Crystal, Symmetry, System, Method, Remark, M_tot per cell [Bohr magnetons], Largest single-site spin moment (m_max) [Bohr magnetons]
orthorhombic Mg₅O₆Zn, "Cmmm, no. 65", "neutral missing magnesium atom (site 1 of 3), periodic cell with 24 atoms", DFT-PBEsol, "doubtful: the moment doesn't fit the electron count, so bands are partly filled on this k-mesh", 1.875, 0.199
monoclinic GeN₈Si₅, "Pm, no. 6", "carbon dopant on a nitrogen site (site 6 of 8), 1/24 substitution", DFT-PBEsol, -, 1, 0.347
rhombohedral BST50, "R3m, no. 160", "bismuth dopant on a titanium site (site 2 of 2), 25% Bi doping", PBEsol+U, doubtful, 0.440, 0.077
grattarolaite (Fe3PO7), R3m, "neutral Fe vacancy, 33-atom cell", DFT (LDA), not the ground state, 37, 4.047
cubic CoMoSi, "F4̄3m, no. 216", "ruthenium dopant on a cobalt site, 25% Ru doping", DFT-PBE, -, 0.001, 0.000
GaAlO3, R32, "Hg substituting for Al, 1 in 8", DFT-PBEsol, -, 1, 0.180
tetragonal MgO₂Zn, "P4̄m2, no. 115", "gold dopant on a magnesium site, 12.5% Au doping", DFT-PBE, -, 0.999, 0.323
ScGaN2, R-3m, "Cd substituting for Sc, 1 in 7", DFT-PBEsol, -, 0.919, 0.084